Computed values

formula	space group	case	theory	remark	result	experiment
monoclinic Mg2Ru3O8	C2/m, No. 12	-	DFT (LDA)	doubtful: it includes the strain energy of another functional's geometry	formation energy from the elements -1.81 eV per atom	-
orthorhombic HfTi2VO8	C222, No. 21	+1.6% (100) biaxial strain	DFT-r2SCAN	-	cell volume per atom 12.1 Å3/atom	-
orthorhombic Zr2FeCoNi2GaAl	Pmm2, No. 25	-	SevenNet-0 (machine-learned potential)	-	formation energy from the elements -0.51 eV per atom	-
tetragonal URuGa5	P4/mmm, No. 123	-	DFT-PBEsol	-	DOS within ~0.4 eV of E_F 0.840 states/eV per atom; largest single-site spin moment (m_max) 1.631 μB	-
B2 CuTi	Pm-3m, No. 221	-	DFT-PBEsol	-	Debye temperature Θ_D from the average sound velocity 354.4 K	Cu0.5Ti0.5 (alloy, amorphous): Debye temperature 326 K (calorimetric, melt-spun ribbon, from low-temperature T^3 term, pulse calorimetry)
monoclinic HgPbZn8Se6Te4	C2, No. 5	-	DFT-r2SCAN	-	cell volume per atom 27.1 Å3/atom	-
orthorhombic TiTa	Pmmn, No. 59	-	DFT-r2SCAN	-	DOS within ~0.2 eV of E_F 1.248 states/eV per atom; Hill-averaged shear modulus G_H 45.12 GPa; Young's modulus (Voigt–Reuss–Hill average) 123.2 GPa; Voigt-Reuss-Hill Poisson ratio ν_VRH 0.365; v_L (polycrystal) 4.436 km s⁻¹; transverse sound velocity v_t of the polycrystalline aggregate 2.045 km s⁻¹	-
tetragonal Au4Ga	I-42m, No. 121	-	BEEF-vdW	-	DOS within ~0.2 eV of E_F 0.383 states/eV per atom	-